Calculated properties

one-shot HSE06 on r²SCAN+rVV10 orbitals and geometries run on unsupported 7-cation-layer Hf0.5Zr0.5O2 (201) slab cleaved from the antipolar Pbca phase, clean slab, Hf and Zr on alternating planes, indexed to a 10.0 × 5.2 × 5.1 Å bulk cell (remark: not checked against measurements; the k-mesh can miss a band edge) finished: EA (bulk band edge, higher-vacuum-level surface) = 1.50 eV, electron affinity from the bulk CBM at the surface with the lower vacuum level = 1.46 eV
HSE06 on r²SCAN+rVV10 geometries run on vacuum-separated HfO2 (101) slab containing 4 cation planes and constructed from the non-centrosymmetric orthorhombic structure (space group Pca2_1), polar along c, added OH⁻/H⁺ ion pairs at 1 per 36 Å² cell, anion on the positive face and cation on the negative (remark: not checked against measurements; sensitive to the arrangement of H; the k-mesh can miss a band edge) finished: electron affinity χ of the positively poled surface, referenced to the bulk conduction band minimum = 1.10 eV, electron affinity χ of the negatively poled surface, referenced to the bulk conduction band minimum = 1.20 eV